First-principles data

When H abstraction from one dmpd ligand, Ru(dmpd)2* → Ru(CH3C(CH)CHC(CH2)CH3)(dmpd)* + H*, on CO-covered Ru(10-15) (5.9 nm⁻²) (1.69 nm² cell, dmpd: 2,4-dimethylpentadienyl) is calculated with optB88-vdW//rev-vdW-DF2 (remark: the same calculation in rev-vdW-DF2 missed its lab check on clean surfaces' barriers), the activation energy from the adsorbed reactant is 0.05 eV. We ran r2SCAN+rVV10//rev-vdW-DF2 on the reaction Ru(dmbd)(CO)3* → Ru(CH3C(CH2)C(CH2)CH2)(CO)3* + H* on Al-terminated RuAl(100) precovered with 6.2 CH3 per nm² (1.61 nm² cell, dmbd: 2,3-dimethylbutadiene) (remark: the same calculation in rev-vdW-DF2 missed its lab check on clean surfaces' barriers; the barrier may be too high, as the path starts above the reactants' lowest state) and found that its activation energy from the adsorbed reactant is 2.00 eV and its apparent activation barrier, referenced to the gas-phase reactant is 1.16 eV. We ran rev-vdW-DF2 on the reaction RhCp(CO)2* → Rh(CO)2* + (Cp)* on Rh(211) precovered with 7.3 CO per nm² (lateral cell area: 1.78 nm²) (remark: this method missed its lab check on clean surfaces' barriers; the barrier may be too high, as the path starts above the reactants' lowest state) and found that its activation energy from the adsorbed reactant is 0.83 eV and its apparent activation barrier, referenced to the gas-phase reactant is -2.65 eV. We ran RPBE//rev-vdW-DF2 on the reaction chd* → cyclo[CH2CHCHCHCHCH]* + H* on Mo(110) precovered with 3.6 PF3 per nm² (1.12 nm² cell, chd: 1,3-cyclohexadiene) and found that its activation energy from the adsorbed reactant is 0.45 eV and its E_TS(covered) − E_TS(clean), both relative to the gas phase is 0.56 eV.